Computed values

| Formula | System | Theory | Remark | Result |
|---|---|---|---|---|
| bare Ru(0001) surface | band of the skeletal bend at Si bonded to three C and three Ru (mixed with the symmetric Ru-Si stretch of Si bonded to three C and three Ru; Ru-C stretch of CH3 bonded to Ru and Si; one mode per cell) at the reacting site after the step SiHMe3 → SiMe3* + H*, cell area 1.0 nm² | r2SCAN+rVV10 | such values missed their lab check in r2SCAN+rVV10; the product may have lower forms | harmonic frequency 336 cm-1; harmonic wavenumber with deuterium substituted for hydrogen 296 cm-1 |
| amorphous InGaZnO4 surface carrying 6.9 × 10¹⁴ OH/cm² | band of the bend of OH bonded to Ga and In (mixed with the bend of OH bonded to two Zn; the 3rd highest in wavenumber of 3 such; one mode per cell) at the reacting site after the step O-H* + AlMe3 → O-AlMe2* + CH4, cell area 1.2 nm² | rev-vdW-DF2 | such values missed their lab check in r2SCAN+rVV10; one small patch, and a learned potential made the glass; the product may have lower forms | harmonic frequency 727 cm-1 |
| clean (2 × 1) Si(001) surface | band of the wag of SnH2 bonded to Ge (one mode per cell) at the reacting site after the step SnH4(g) → SnH3* + H* (at neighbouring atoms of two dimers in one row (bare Si and bare Ge)), cell area 2.4 nm² | GGA-PBEsol | the product may have lower forms | harmonic frequency 424 cm-1 |
| bare Mo(110) | band of the in-plane vibration of H bonded to three Mo (the lower in wavenumber of 2 such; one mode per cell) at the reacting site before the step C5H5* + H* → CpH (earlier: CpH dissociates at a bond to H), 1.1 nm² cell | GGA-PBEsol | such values missed their lab check in r2SCAN+rVV10 | harmonic frequency 785 cm-1 |